Compound; Symmetry; Case; Theory; Remark; Result
ScRhAu2; I-4m2; -; PET-OMat-S (machine-learned potential); -; ΔEf -0.65 eV per atom
HgZnO2; I-42d; (110) surface plane, 7.0 Å film; HSE; -; calculated lowest direct band-gap energy E_dir 2.727 eV
V2Pt2S3Se5; Cm; -; rVV10; doubtful: it relaxed to a cell whose proportions differ from the given one's by over 8%; "density of electronic states g(E) within roughly 0.4 eV on either side of the Fermi level 0.448 states/eV per atom; spin polarisation near the Fermi level 53.48 %; largest single-site spin moment (m_max) 0.995 μ_B"
Hf3ZrTi2Ni2; I4mm; -; MS1; doubtful: it includes the strain energy of another functional's geometry; ΔEf -0.19 eV per atom
Ba2TiRuO6; Cmmm; Cs(Ba), 1 in 6; PET-OMat-S (machine-learned potential); -; energy of substitution 4.15 eV
YLuSc2O6; R3; neutral Y(i), 40-atom cell, from the pure elements; PET-MAD-S 1.6 (machine-learned potential); -; defect formation energy 5.09 eV
Na2RuF6; P-31m; Mg substituting for Na, 1 in 6; r²SCAN; -; "a 5.339 Å; lattice parameter c 4.552 Å; average distance from the dopant site to its 6 nearest neighbors 2.042 Å; change in cell volume per atom -4.473 %"
Ir2O2F3; C2/c; (001) surface plane, 5.4 Å film; HSE; doubtful; calculated band gap 0.34 eV
AgCu9; Pmmm; (110) surface plane, 4.2 Å film; r²SCAN; -; "average nearest-neighbour interatomic distance 2.489 Å; z_max − z_min of the slab's atomic positions 2.446 Å; minimum atomic pair distance r_min 2.460 Å"
BaAgZn2; R3m; -; GGA-PBEsol; -; density of electronic states g(E) within roughly 0.4 eV on either side of the Fermi level 0.594 states/eV per atom
MnSi2; I4/mmm; (001) surface, 14.6 Å film; HSE; -; calculated band gap 0.00 eV
Ru5Ni3; P3m1; Cu(Ru) (site 2 of 5), 5% Cu; r²SCAN; doubtful; total magnetization of the cell 4.7 μ_B
NiPS; Pca2_1; (110) surface plane, 7.7 Å film; r2SCAN+rVV10; -; specific surface energy 1.12 J/m²
Ga6PSb5; Pmm2; -; r²SCAN; -; "a 4.261 Å; b 12.80 Å; lattice parameter c 5.993 Å"
Ba3TaSn2O9; P2/m; neutral v(O) (site 1 of 4), 30-atom cell, from the pure elements; GGA-PBEsol; -; defect formation energy 2.49 eV
Sn2OF5; C2/m; Ge(Sn) (site 1 of 3), 12.5% Ge; HSE; -; "calculated max. energy gap near EF 3.552 eV; calculated energy separation between the highest filled and lowest empty states 3.552 eV"
TiMoAl2; Imm2; -; HSEsol; -; calculated band gap 0.00 eV
MgZn3S3Te; Pm; neutral v(Zn) (site 2 of 3), 32-atom cell; LDA; doubtful; "total magnetization of the cell 0.130 μ_B; largest single-site spin moment (m_max) 0.048 μ_B"
double perovskite Ca2AlNbO6; -; (010) surface plane, 5.4 Å film; HISS; -; calculated band gap 5.38 eV
Sc4PtNi3; R-3m; (11-20) surface, 6.7 Å film; GGA-PBEsol; -; work function 3.68 eV
Ti5Mo3; P4/mmm; (110) surface plane, 6.7 Å film; HSE; -; density of electronic states g(E) within roughly 0.2 eV on either side of the Fermi level 0.962 states/eV per atom
Ba2Ca7; P-31m; -; WC; -; ΔEf 0.03 eV per atom
Pb4SnSe4Te; Cm; neutral Sn-on-Se antisite (site 2 of 4), 30-atom cell, from the pure elements; GGA-PBEsol; -; defect formation energy 2.47 eV
PtPd2Te6; R-3; (10-10) surface plane, 8.1 Å film; HISS; doubtful: it includes the strain energy of another functional's geometry; specific surface energy 0.67 J/m²
La2TiRh4Si3; C222; Al(Si) (5-fold site), 1 in 9; GGA-PBEsol; -; density of electronic states g(E) within roughly 0.4 eV on either side of the Fermi level 0.688 states/eV per atom
ZrGeO4; I4_1/amd; -; SCAN+rVV10; -; electron band mass 0.59 m₀
Ag2B2MnO6; R-3; -; OFR2; -; largest single-site spin moment (m_max) 2.722 μ_B
CaPtAl; P4/nmm; (100) surface plane, 4.2 Å film; HSE; doubtful: it includes the strain energy of another functional's geometry; specific surface energy 0.98 J/m²
Au3Sn4; C2/m; (100) surface plane, 11.3 Å film; GGA-PBEsol; -; calculated band gap 0.00 eV
La2Pd3AgGe4; P-4m2; neutral v(Pd) (4-fold site), 30-atom cell, from the pure elements; PET-MAD-S 1.6 (machine-learned potential); -; defect formation energy 1.80 eV
Hf2Ga2Al; Fdd2; neutral Al(Hf), 30-atom cell, from the pure elements; AM05; doubtful: it includes the strain energy of another functional's geometry; defect formation energy 2.18 eV
YBr3; -; neutral Br(Y) in a sheet, 32-atom cell; HSEsol; -; "calculated max. energy gap near EF 3.098 eV; calculated energy separation between the highest filled and lowest empty states 0.673 eV; total magnetization of the cell 2 μ_B; largest single-site spin moment (m_max) 0.715 μ_B"